DFT results

Ru in P63/mmc, Cu_Ru-O_i pair, 2.83 Å pair in a 96-site cell, 3 host atoms common to both first shells, O–Ru coordination number 4 by DFT (r2SCAN) (remark: not checked against measurements; the interaction reaches far, so further shells and periodic images may matter; may not be converged with the k-mesh) → Eb (positive if bound) 0.020 eV